First-principles data

MgO, two-dimensional structure by DFT-LDA -> heat of formation -2.51 eV per atom